Simulation summary

[r2SCAN+rVV10] chlorinated α-Al2O3(0001), with 5.1 terminal Cl and 5.1 bridging OH per nm², surface Al atom (bonded to 5 O; 4.1 Å below the adsorbate-free surface's top heavy atom) beside the adsorbed product of the step O-H* + SiH(NMe2)3 → O-SiH(NMe2)2* + HNMe2, at a coverage of 0.73/nm² (remark: the product may have lower forms): shortest Al–O bond length = 1.80 Å, longest Al-O bond distance = 1.88 Å